First-principles data

According to MACE-MPA-0 (machine-learned potential), AgAlMo2O8 (space group P2) has a lowest optical phonon at the zone centre (negative if imaginary) of -45.29 cm⁻¹.
At the PET-OMAD-S (machine-learned potential) level, Pt₃Sn₂Zn₃ (space group R3m) shows a lowest optical phonon at the zone centre (negative if imaginary) of 16.76 cm⁻¹.